Calculated properties

WRh3 (P63/mmc) by r2SCAN → crystal density 14.56 g/cm3, mean distance to the closest neighbouring atom 2.682 Å, unit-cell edge length a 5.466 Å, c 4.341 Å, average distance from the Rh site to its 12 nearest neighbors 2.708 Å [observed: a = 5.453, c = 4.35 Å (ε', D019 Ni3Sn-type)]
LuAl2N3 (Imm2) by r2SCAN → electron effective mass m* 0.49 m_0
ordered Sc0.5In0.25Al0.25N (P2/m) by DD-RSH-CAM → theoretical bandgap 2.85 eV
YSc2 (R-3m) by HISS+SOC → theoretical bandgap 0.00 eV
CdCoS2 (P-4m2) by LDA (remark: not the ground state; doubtful: it relaxed to a cell whose proportions differ from the given one's by over 8%) → atomic volume 18.8 Å^3/atom
TiCo2Ge (I4/mmm) by r2SCAN → unit-cell edge length a 4.105 Å, c 5.801 Å, crystal density 8.099 g/cm3, mean distance to the closest neighbouring atom 2.513 Å, mean nearest-neighbour (NN) distance of titanium for a coordination number of 8 2.513 Å
KRbPdO2 (C2/m) by r2SCAN+D3(BJ) (remark: doubtful: it includes the strain energy of another functional's geometry) → energy relative to the composition-weighted average of Rb2PdO2 and K2PdO2 in their Immm forms 6.653 meV per atom
Cs2TlCl3 (Immm) by HSE06 → lowest zone-center optical phonon frequency (negative if imaginary) -47.29 cm^-1
MgNiSi (P4/nmm) by AM05 → formation energy per atom -0.42 eV/atom
Ag2ZnGeS4 (I-42m) by MACE-MPA-0 (machine-learned potential) → bulk elastic modulus 57 GPa
As4SiS8 (F-43m), 1 GPa by PBEsol (remark: without LO-TO splitting) → highest phonon wavenumber at q = 0 (without LO–TO splitting) 473 cm^-1
Sc2HfCu (P4/mmm) by HSE06 → DOS within ~0.2 eV of E_F 0.897 states/eV per atom, Fermi velocity averaged over the Fermi surface 3.006 10⁵ m/s, Voigt–Reuss–Hill shear modulus 41.06 GPa, Hill-averaged Young's modulus 105.5 GPa, second-order elastic constant C11 145.8 GPa, second-order elastic constant C12 39.34 GPa